First-principles data

When the elementary step CH2C(CH)O* + O* → CH2C(C)O* + OH* on Rh(111) is calculated with r2SCAN+rVV10//rev-vdW-DF2 (remark: the same calculation in rev-vdW-DF2 missed its lab check; the slab's lower magnetic state isn't used), the E_TS − E_IS, with the reactants adsorbed separately as the initial state is 1.39 eV. We ran r²SCAN on an In atom (bonded to 5 O; 3.85 Å from the defect) at an O vacancy holding one H (charge -1; as H on metal; the missing O was bonded to 4 In; nearest metals Ga at 1.6 Å, In at 2.2 Å, In at 2.3 Å, In at 2.6 Å and In at 3.7 Å) in amorphous In-Ga-O with In:Ga = 3:1 (remark: such values missed their lab check, which had only other elements; a learned potential made the glass; it may ionize in a larger cell; metals trap two of the electrons, and in HSE06 such forms are almost never as stable as charge +1; the sign means little, as η is near 1) and found that its C_Q(¹¹⁵In) is -232 MHz and its η (EFG) is 0.96. We ran r2SCAN with HSE06 band edges on Te_Si in FeSi-type ruthenium monosilicide (in the growth that favours it most, with chemical potentials relative to the elements of -0.6 eV for Te and -1.32 eV for Si) (remark: an unsure finite-size correction; not checked against measurements) and found that its ΔE_f(q = +2) with the Fermi energy at the VBM is 1.85 eV, its ΔE_f(q = +1) with the Fermi energy at the VBM is 2.42 eV, its ΔE_f(q = 0) with the Fermi energy at the VBM is 3.12 eV and its defect formation enthalpy with the Fermi energy at midgap is 2.59 eV. We ran r²SCAN on neutral V_N in TiAlN2 (No. 141) (an ordered alloy) (remark: not checked against measurements) and found that its E_form vs. N2 is 4.14 eV. When adsorbed N(CH3)2 on the Ni-terminated (100) surface of δ-Ni2Si (axis setting b < a < c) (1.05 nm² cell) is calculated with r2SCAN+rVV10//rev-vdW-DF2 (remark: not checked against measurements), the Ē_f per adsorbate (θ = 5.7 nm⁻², zero of energy: CH4(g), NH3(g), H2(g)) is 1.72 eV. We ran rev-vdW-DF2//r2SCAN+rVV10 on Ge2H6 adsorbed on bare Ge(100), with buckled dimers (p(2×2)) (1.28 nm² cell) (remark: this method missed its lab check on desorption) and found that its energy of molecular adsorption, with negative values meaning bound is -0.50 eV. When the reaction Si-O + H2O → Si-OH + H-O of one molecule with one Si-O bond in amorphous Si44O66 (SiOₓ, x = 1.5) (at one 1.64 Å bond picked as typical, with the attacked Si bonded to 4 O, and the leaving O to 2 Si at an angle of 124° to the bond, in the product) is calculated with r2SCAN+rVV10 (remark: the glass is a bond-switching model), the distance between the attacked Si and the leaving O is 3.89 Å, the Si(attacked)–O(molecule) distance is 1.62 Å, the r(O_mol···H_transferred) is 2.45 Å and the interatomic distance between the departing O and the migrating H is 0.97 Å. We ran r2SCAN-D4/SMD//B3LYP-D4 with no outer waters and a literature proton hydration energy on the acid dissociation [GaCl3(H2O)] ⇌ [GaCl3(OH)]⁻ + H⁺ in water (remark: the same calculation in ωB97M-V/SMD missed its lab check; the method's mean absolute error on like measurements is 4.0 log units) and found that its −log₁₀ K_a (T = 25 °C) is -2.6. When zinc hopping between interstitial positions in sinoite (disilicon dinitride oxide) (path: the lowest for long-range travel along one line, charge 0) is calculated with r²SCAN (remark: not checked against measurements), the activation barrier for hopping is 0.47 eV, the ΔV_m (> 0 if the migration barrier rises under compression) is 1.3 Å3, the strain derivative of the migration barrier for biaxial strain in the (001) plane (tensile positive) is -58 meV/% and the dE_m/dε (uniaxial stress ∥ [100], tensile ε > 0) is -4 meV/%. When wurtzite GaN with 25% Er on the cation sublattice (stress-free, one quasi-random Ga36Er12N48 cell, lowest unconstrained path found for polarization reversal in 48 formula units) is calculated with HSE06 on r2SCAN+rVV10 geometries (remark: not checked against measurements), the polarization reversal barrier is 88.1 meV per formula unit. When adsorbed Al(N(CH3)2)3 on the aluminum-terminated (110) surface of Al3Ta is calculated with r2SCAN+rVV10//rev-vdW-DF2 (remark: the same calculation in rev-vdW-DF2 missed its lab check), the ΔE_ads (negative for stable adsorption) is -3.16 eV and the formation energy relative to Al(s), CH4(g), NH3(g) and H2(g) is 2.56 eV. We ran PBEsol on rescaled r2SCAN geometries on the V_Al–O complex in Ti2AlC (No. 194) (O next to 3 Ti, including the vacancy's formation, O taken from O2 gas, removed Al referred to the pure element) (remark: not checked against measurements) and found that its solution energy without ZPE correction is -1.38 eV and its impurity solution energy after r2SCAN zero-point correction is -1.35 eV. We ran TASK on r2SCAN geometries on Sn-doped β-Ga2O3 (C2/m, 4.17% of Ga sites substituted, 1.6×10²¹ cm⁻³) (periodic array of neutral dopants, site beside 6 O, at the undoped r2SCAN lattice, site symmetry m, no spin-orbit coupling) (remark: not checked against measurements) and found that its E_F − E_C (rigid-band approximation, undoped host at the same electron concentration) is 1.279 eV and its DOS(E_F) of the pristine host under equivalent rigid-band electron doping is 2.4e+21 per eV per cm³. We ran transition-state theory on r2SCAN+rVV10 on one H2O molecule in regular-density glassy SiO2 (structure created by bond switching) (at one cell's bottleneck, in a ring of 8 Si and 8 O atoms, centred 1.98 Å from the nearest atom of the undisturbed glass, closest contact H to O 1.60 Å) (remark: not checked against measurements; the glass is a bond-switching model; uncertain by an order of magnitude or more; a real film may be far more permeable) and found that its base-10 logarithm of the gas permeability of that cell in mol/(m·s·Pa) at 200 °C in the dilute limit is -21.6, its base-10 logarithm of the gas permeability of that cell in mol/(m·s·Pa) at 400 °C in the dilute limit is -19.8 and its base-10 logarithm of the gas permeability of that cell in mol/(m·s·Pa) at 900 °C in the dilute limit is -17.9. We ran scalar-relativistic LDA on the Cd–Hg pair (neutral atoms, isolated) (lowest electronic state found, relative to the separate atoms) (remark: not checked against measurements) and found that its interaction energy at a separation of 1.5 Å is 39.52 eV, its interaction energy at a separation of 1.6 Å is 25.78 eV, its interaction energy at a separation of 1.8 Å is 10.84 eV, its interaction energy at a separation of 2 Å is 4.395 eV, its interaction energy at a separation of 2.2 Å is 1.627 eV and its interaction energy at a separation of 2.4 Å is 0.460 eV. When gaseous SiH3(NMe2) is calculated with PBE0-D3(BJ), the r_min(Si–H), centre to ligand is 1.485 Å, the max. Si-H bond length (central atom to ligand) is 1.497 Å, the R(Si-N), central atom-ligand is 1.717 Å, the intrinsic atomic orbital charge on the central Si is 0.79 e and the Bader partial charge on the Si centre is 2.82 e.